Computed values

Within PBEsol on r2SCAN+rVV10 geometries, Sr in place of Pb at the 180° domain wall on (110) in tetragonal PbTiO3 (with a and b clamped to SrTiO3, charge 0, defect at (0, 0, 0) of the non-polar parent's cell, one defect per 91 Å² of wall) (remark: not checked against measurements) is found to have an E$_{bind}$ (defect–wall, positive when attractive) of 0.077 eV and a magnitude of the defect energy difference between the two domains of 0.000 eV.